Computed values

olivine-type Mg2GeSe4, on the r2SCAN structure by r²SCANh → theoretical band gap 2.45 eV; vs measured: band gap 2.02 eV (orthorhombic, single crystal)
K2AgIn3Se6 in C2/c by rVV10 → theoretical band gap 0.82 eV